DFT results

1. Hf2SnSb3 (P-4m2): HSE bulk modulus 96 GPa
2. Ni6GaAs (P4/mmm): GGA-PBEsol bulk modulus 213 GPa
3. Pt2Co3 (R-3m): r²SCAN bulk modulus 234 GPa
4. Ru4PtAl5 (P4/mmm): PET-OMat-S (machine-learned potential) bulk modulus 193 GPa
5. Sr5MgO6 (C2/m): MACE-MPA-0 (machine-learned potential) bulk modulus 86 GPa
6. Nb6TaZn (I4/mmm): PET-OMat-S (machine-learned potential) bulk modulus 154 GPa
7. MgHf3N (Pm-3m): PET-OMAD-S (machine-learned potential) bulk modulus 133 GPa
8. La2GaSi2 (P4/mbm): GGA-PBEsol bulk modulus 65 GPa